DFT results

Within PET-OMAD-S (machine-learned potential), Mo2VNb (Fm-3m) is found to have an E_form of -0.08 eV atom⁻¹.
CdZnGeSe4 (I-4) (+2.4% uniaxial strain along [100], other dimensions held) was studied in PBEsol (remark: without LO-TO splitting), where its highest Γ-point phonon frequency equals 271 cm-1.
Within r²SCAN+SOC, Na2Cs2PoTe (Imma) is found to have a computed band-gap energy of 1.72 eV.
Zn2InNi2Ca (P-3m1) was studied in vdW-DF2, where its E_form equals -0.23 eV atom⁻¹.